Computed values

Compound; Space group; Case; Method; Result
orthorhombic Br2ILa; Cmc21; -; r2SCAN+D3(BJ); largest I–ligand distance in the first coordination shell 3.380 Å
monoclinic GaI4NaRb2; P2/m; P = 2 GPa; r²SCAN; "largest I–ligand distance in the first coordination shell 3.546 Å; relative volume change -10.47 %"
monoclinic I2O2Pb2Sr; C2/m; (001) in-plane biaxial strain of +2%; r2SCAN+rVV10; "largest I–ligand distance in the first coordination shell 3.247 Å; perpendicular strain ε_⊥ along the (001) normal -1.774 %"